Computed values

We ran AM05 on a trigonal RuNb$_2$(10$\bar{1}$0) slab (P$\bar{3}$m1) (11.7 Å thick) and found that its workfunction is 3.5 eV.
We ran HSE06 on a tetragonal NiTiHfSi$_2$(100) slab (I$\bar{4}$m2) (5.7 Å thick) and found that its workfunction is 4.2 eV.
We ran PBEsol on the (100) surface of Rh3Ni (I4/mmm) (7.4 Å film) and found that its workfunction is 5.2 eV.
When a tetragonal Zn$_2$CuMgSe$_4$(100) slab (I$\bar{4}$2m) (14.0 Å thick) is calculated with PBEsol, the workfunction is 5.2 eV.
When a rhombohedral PdCoSi$_4$(11$\bar{2}$0) slab (R$\bar{3}$m) (5.8 Å thick) is calculated with optB88-vdW (remark: doubtful: the cell's symmetry or starting geometry may have kept it from a lower structure), the workfunction is 4.9 eV.
We ran HSE06 on the (100) surface of ZnAl (P4/nmm) (7.0 Å film) and found that its workfunction is 3.9 eV.
When a tetragonal Tl$_2$CuAgCl$_6$(100) slab (I4/mmm) (13.7 Å thick) is calculated with r²SCAN (remark: doubtful), the workfunction is 6.5 eV.
When a hexagonal AlInLa(11$\bar{2}$0) slab (P$\bar{6}$m2) (11.9 Å thick) is calculated with HSE06, the workfunction is 3.9 eV.